DFT results

* VMo2(001) (C2/m, no. 12), 13.1 Å film: r2SCAN WF 4.59 eV